DFT results

Cd5Se4Te (C2/m), at 0.5 GPa by LAK => DOS within ~0.2 eV of EF 0.077 states/eV per atom
BiPb (C2/m), +0.5% uniaxial strain along [100] by PBEsol => DOS within ~0.2 eV of EF 0.539 states/eV per atom
bcc Fe (Im-3m), +3% biaxial strain in the (001) plane, other dimensions held by PBE => DOS within ~0.2 eV of EF 1.079 states/eV per atom, mean Fermi velocity ⟨vF⟩ 3.457 10⁵ m/s, largest atomic spin magnetic moment 2.462 Bohr magnetons; vs lab value: unstrained Fe (bcc, Im-3m): ordered moment 2.22 μB (for Fe, polarised neutron diffraction)
WC (P63mc) by LDA => DOS within ~0.2 eV of EF 0.243 states/eV per atom, mean Fermi velocity ⟨vF⟩ 3.473 10⁵ m/s
Sn2NiCuAg4 (Pm), +2.4% biaxial strain in the (100) plane by PBE => DOS within ~0.2 eV of EF 0.375 states/eV per atom, strain energy 5.458 meV per atom, mean biaxial stress (tension positive) 2.197 GPa
PtTe2 (P-3m1) by PBE+D3(BJ) => DOS within ~0.2 eV of EF 0.438 states/eV per atom
Al3CuNi2 (P4mm) by PBEsol => DOS within ~0.2 eV of EF 0.354 states/eV per atom
TiWO4 (Cmmm), at 8 GPa by PBE => DOS within ~0.2 eV of EF 0.592 states/eV per atom
AlGaHg2O4 (P-3m1) by LDA => DOS within ~0.2 eV of EF 0.467 states/eV per atom
L21 GaMnNi2, +1% biaxial strain in the (001) plane by PBE => DOS within ~0.2 eV of EF 0.693 states/eV per atom, mean Fermi velocity ⟨vF⟩ 4.159 10⁵ m/s, degree of spin polarisation around EF -33.13 %, largest atomic spin magnetic moment 3.302 Bohr magnetons, strain energy -0.002 meV per atom, mean biaxial stress (tension positive) 0.057 GPa; vs lab value: unstrained GaMnNi2 (L2_1, Fm-3m): ordered moment 3.86 μB (for Mn)
In2PSb (P3m1), at 2 GPa by MS2 => DOS within ~0.2 eV of EF 0.025 states/eV per atom
MnHgTe2 (R3m) by PBE (remark: not the ground state; doubtful) => DOS within ~0.2 eV of EF 0.144 states/eV per atom, degree of spin polarisation around EF -18.21 %